compound  case  method  remark  result
cubic BN  point defect V<sub>N</sub>, charge 0, spin 1/2, about D2d symmetry, nucleus: N with 4 B at 1.56 Å, 3.89 Å from the atom with the most spin, mean of 8 alike  PBEsol on HSE06 geometries  -  isotropic ¹⁴N hfcc 0.94 MHz; ¹⁴N dipolar HFCC A<sub>dip</sub> (A∥ = A<sub>iso</sub> + 2A_dip) 0.17 MHz; e²Qq/h (¹⁴N) -0.02 MHz; N↑ − N↓ in the atom's Voronoi cell 0.003 electrons
gas-phase reaction NbI3 → NbI2 + I  -  r2SCAN+rVV10//PBE0-D3(BJ)  not checked against measurements  heat of reaction, ΔH, at 298 K 292.5 kJ/mol
the aqueous cleavage of the In-O bond of In(OH)2(H2O)-OIn(OH)2(H2O) (a cluster model of In2O3) by HF2⁻  3 further explicit waters, etchant at 1 mol/L, a path on which the metal first binds the new group  ωB97M-V/SMD//B3LYP-D4  this method missed its lab check; the change with temperature is unreliable; the metal has fewer neighbors than in many solids, so may react far more easily than its film; the metal may hold too few waters; ωB97M-V's barriers on metals are below measured ones; forms with a further bridge, which can be much lower, were left out  largest free energy barrier at 80 °C measured from the reactants or any preceding minimum 35.2 kJ/mol; log10 of the reaction rate per bond in 1/s from the Eyring equation at 80 °C with 1 M etchant 7.7
the gas-phase dissociative electron attachment e⁻ + B(iPr)Cl2 → BCl2 + iPr⁻  -  B2GP-PLYP-D3(BJ)//ωB97X-D3(BJ)  not checked against measurements  thermochemical threshold at 0 K 4.50 eV